DFT results

r2SCAN predicts that ZrCrGe (No. 62) has a NN Cr–Ge separation of 2.57 angstrom and a NN Zr–Ge separation of 2.76 angstrom.